{"formula": "an O vacancy with added 2 H near the interface of amorphous SiO2 on amorphous InGaZnO4 (model 2)", "case": "5.7 Å into the amorphous SiO2 from interface 2", "xc": "r²SCAN", "remark": "one site in one model; the passivant doesn't stay bonded at the defect; this method missed its lab check", "O-H bond length, charge state +4 [Å]": 0.981, "harmonic O-H stretch wavenumber, charge state +4 [cm⁻¹]": 3501, "anharmonic O-H stretch LVM frequency, charge state +4 [cm⁻¹]": 3288, "harmonic ω(O-D) at charge state +4 [cm⁻¹]": 2549, "anharmonic stretch wavenumber of the O-D bond, charge +4 [cm⁻¹]": 2436}
{"formula": "O vacancy plus 2 extra H atoms near the interface between (001)-oriented bixbyite In2O3 and an amorphous Al2O3 overlayer", "case": "distance from interface 1 into the amorphous Al2O3: 0.1 Å", "xc": "r²SCAN", "remark": "one site in one model; the passivant doesn't stay bonded at the defect; the defect moves or rebonds away from this site; this method missed its lab check", "O-H bond length, charge state +4 [Å]": 1.003, "harmonic O-H stretch wavenumber, charge state +4 [cm⁻¹]": 2990, "anharmonic O-H stretch LVM frequency, charge state +4 [cm⁻¹]": 2567, "harmonic ω(O-D) at charge state +4 [cm⁻¹]": 2177, "anharmonic stretch wavenumber of the O-D bond, charge +4 [cm⁻¹]": 1961}
{"formula": "a Ga vacancy with added 3 H near the interface of amorphous Al2O3 on amorphous InGaZnO4", "case": "0.4 Å into the amorphous InGaZnO4 from interface 1", "xc": "r²SCAN", "remark": "one site in one model; this method missed its lab check", "O-H bond length, charge state 0 [Å]": 0.982, "harmonic O-H stretch wavenumber, charge state 0 [cm⁻¹]": 3428, "anharmonic O-H stretch LVM frequency, charge state 0 [cm⁻¹]": 3172, "harmonic ω(O-D) at charge state 0 [cm⁻¹]": 2495, "anharmonic stretch wavenumber of the O-D bond, charge 0 [cm⁻¹]": 2361}
{"formula": "defect complex of Sn_In and H near the interface of amorphous HfO2 on amorphous In2O3", "case": "distance from interface 1 into the amorphous In2O3: 3.0 Å", "xc": "r²SCAN", "remark": "one site in one model; this method missed its lab check", "O-H bond length, charge state +4 [Å]": 0.978, "harmonic O-H stretch wavenumber, charge state +4 [cm⁻¹]": 3508, "anharmonic O-H stretch LVM frequency, charge state +4 [cm⁻¹]": 3282, "harmonic ω(O-D) at charge state +4 [cm⁻¹]": 2554, "anharmonic stretch wavenumber of the O-D bond, charge +4 [cm⁻¹]": 2434}